First-principles data

HSE06 gives C on O's site next to Sc on Hf's site in HfZrO4 (space group Pc) (polar orthorhombic phase, Hf and Zr in alternate (001) planes, charge 0, spin 1/2, on the O site with 2 Hf and 1 Zr at a mean 2.11 Å, about C1 symmetry, nucleus: O with 2 Zr at 2.12 to 2.25 Å, 1 Sc at 2.14 Å and 1 Hf at 2.21 Å, 2.75 Å from the atom with the most spin) (remark: this charge is never the stable one) a ¹⁷O isotropic hyperfine coupling constant of -14.6 MHz, an anisotropic part b of the ¹⁷O hyperfine interaction (A∥ = a_iso + 2b) of -4.82 MHz, a ¹⁷O NQCC of -1.14 MHz, an EFG asymmetry (Vxx − Vyy)/Vzz of 0.82, a spin density integrated over the atom's Voronoi cell of 0.033 electrons and a l = 0 projected spin population in the atom's PAW sphere of 0.002 electrons. PBEsol predicts that the band of the O-H stretch of weakly hydrogen-bonded OH bonded to Si (one mode per cell) on amorphous Si2N2O with 1.7 NH2, 3.4 OH and 3.4 NH per nm² (1.2 nm² cell) (remark: not checked against measurements; one small patch, and a learned potential made the glass; rough, from few k-points) has an in-plane IR intensity per cell (x + y) of 590 km/mol. HSE06 on r2SCAN geometries gives Zn2SnO4 (P4122):Ce_Zn 6.25%, 1.5×10²¹ cm⁻³ (charge-neutral periodic doping, site bonded to 4 oxygen atoms, cell fixed to the undoped r2SCAN lattice, dopant site symmetry 2, no spin-orbit interaction) (remark: not checked against measurements) a theoretical mean energy of the in-gap dopant band (majority spin, VBM = 0) of 2.23 eV, a theoretical E_bottom(in-gap impurity band, majority spin) − EV of 2.23 eV, a theoretical upper limit of the majority-spin band of impurity gap states above the valence-band maximum (VBM) of 2.24 eV, an electron filling of the in-gap majority-spin dopant band of 100 %, a Ce-projected weight of the in-gap impurity band (majority spin) of 98 % and a fraction of the majority-spin in-gap impurity band localized on the nearest neighbors of Ce of 1 %. DD-r2SCAN predicts that the S–Sn complex (S_Ge–Sn_Ge) in diamond-cubic Ge (ground-state structure at each charge state q) has a ΔV_rel (q = +2, EF = EV) of 14.5 Å^3, a defect relaxation volume in charge state +2 at EF = E_CBM of 30.0 Å^3, a gradient of formation energy against tensile biaxial strain, (001) plane, charge +2, p-type limit (EF at VBM) of -87 meV/%, a rate of change of the formation energy with uniaxial-stress tensile strain along [110], q = +2, Fermi energy at the valence band edge, lowest value over orientations of -47 meV/% and a formation energy change per unit tensile strain under [110] uniaxial stress, highest value over orientations, q = +2, EF at the valence band maximum of -39 meV/%.